Calculated properties

At the r²SCAN+rVV10 level, CSb2Y4 [#139] shows a magnetization M of 0.1 μB per atom.